Computed values

orthorhombic NbSe8Ta2W (#25), under biaxial strain of +4.5% in the (010) plane by LAK → near-Fermi-level density of states (DOS, window half-width ≈ 0.4 eV) 0.534 states/eV per atom
trigonal Au2In2Sb (#156), at 1 GPa by BEEF-vdW → near-Fermi-level density of states (DOS, window half-width ≈ 0.2 eV) 0.434 states/eV per atom
monoclinic MoNb2Te6 (#12) by rev-vdW-DF2 → volume per atom 26.5 Å³ per atom
HfPtO4 (Cmmm) by SevenNet-l3i5 (machine-learned potential) (remark: without LO-TO splitting) → highest phonon wavenumber at q = 0 (without LO–TO splitting) 754 1/cm
tetragonal Au8ScTa (#83) by r2SCAN+SOC → near-Fermi-level density of states (DOS, window half-width ≈ 0.2 eV) 0.311 states/eV per atom
trigonal C5Si2Ti2V (#156) by PBEsol → calculated E_g 0.00 eV
rhombohedral Bi3InS6 (#160) by rMS-RPBEl → direction-averaged hole mass m_h (harmonic mean) 0.970 m_e
triclinic C7H7NO3S (#2), at 2 GPa by GW (G0W0@r2SCAN) → calculated min. direct gap 4.166 eV
monoclinic C6HI2N3O6 (#5), at 1.5 GPa by r2SCAN+D3(BJ) (remark: doubtful) → direction-averaged hole mass m_h (harmonic mean) 5.228 m_e
AgNaZnSiTe4 (I-4) by PBEsol → bulk elastic modulus 37 GPa
monoclinic Ag2C2N2OS (#6) by SevenNet-l3i5+D3(BJ) (machine-learned potential) → volume per atom 16.9 Å³ per atom
TiWAlC (P-6m2), +0.5% uniaxial strain along [1-100] by r2SCAN → volume per atom 13.4 Å³ per atom
monoclinic Cr7Se8 (#12) by r2SCAN (remark: doubtful: it includes the strain energy of another functional's geometry) → E_form -0.69 eV atom⁻¹
cubic S3SnSr (#221), at 12 GPa by vdW-DF-cx → bulk elastic modulus 109 GPa
tetragonal HfRh (#123) by PET-OMat-S (machine-learned potential) → Voigt–Reuss–Hill shear modulus 44.46 GPa, Young's modulus (Voigt–Reuss–Hill average) 123.2 GPa, elastic tensor component C11 215.2 GPa, elastic tensor component C12 173.0 GPa, elastic tensor component C13 145.0 GPa, elastic tensor component C33 265.4 GPa
hexagonal Cl3Lu (#176) by PBEsol → D_calc 4.925 g/cc, average nearest-neighbor distance 2.640 angstrom, lattice constant a 7.755 angstrom, cell length c 3.642 angstrom, mean distance between the lutetium site and the 9 closest atoms 2.822 angstrom; vs experiment: Cl3Lu (C2/m): density 4 g/cm³
tetragonal Mn4Si7 (#116), [001] axis strained uniaxially by +0.8% by PBEsol (remark: doubtful) → electron effective mass 5.28 m_e
rhombohedral In3Se4 (#166), at 2 GPa by BEEF-vdW → volume per atom 25.7 Å³ per atom
hexagonal BaCo2Si (#194) by r2SCAN (remark: doubtful) → E_form -0.26 eV atom⁻¹
monoclinic MoRu5TaW (#8) by vdW-DF-C09 (remark: doubtful: it includes the strain energy of another functional's geometry) → E_form -0.08 eV atom⁻¹
triclinic C2H2BClF3N (#2) by rev-vdW-DF2 (remark: doubtful) → direction-averaged hole mass m_h (harmonic mean) 4.598 m_e
orthorhombic Co2Hf3Ni2Si5 (#25) by HSE06 → calculated E_g 0.00 eV
orthorhombic C4Ge3Si3 (#44) by r2SCAN → reflectance R at λ = 589 nm 18.58 %, refractive index at a wavelength of 589 nm 2.452, optical constant k at λ = 589 nm 0.360, refractive index at a wavelength of 193 nm 2.891, optical constant k at λ = 193 nm 2.648
rhombohedral Cs3H3MoO3 (#146) by PBEsol → calculated min. direct gap 2.910 eV
cubic B6Y (#221), under biaxial strain of +2% in the (110) plane by r2SCAN → volume per atom 10.0 Å³ per atom
orthorhombic NbPV2 (#63) by optPBE-vdW (remark: doubtful: it includes the strain energy of another functional's geometry) → E_form -0.67 eV atom⁻¹
tetragonal CoRuSi (#129), under biaxial strain of +1.5% in the (001) plane by SevenNet-l3i5 (machine-learned potential) → volume per atom 12.7 Å³ per atom
RbMg4PAs2 (P4/mmm) by MACE-MPA-0 (machine-learned potential) → volume per atom 25.5 Å³ per atom
orthorhombic CoW (#51) by r2SCAN+SOC → near-Fermi-level density of states (DOS, window half-width ≈ 0.4 eV) 0.856 states/eV per atom
monoclinic C4H7BrINTe2 (#9), at 3 GPa by PET-OMat-S (machine-learned potential) → volume per atom 14.4 Å³ per atom
VGaF3 (Pm-3m), +2% biaxial strain in the (001) plane by MS1 → total magnetic moment per atom 0.00 μB/atom
YNb2Al4 (I4/mmm) by PBEsol+DMFT → long-time d-shell moment in the paramagnet (maximum over sites) 0.110 μB, highest instantaneous on-site magnetic moment of the d electrons 1.754 μB, quasiparticle mass enhancement factor m*/m_b 1.069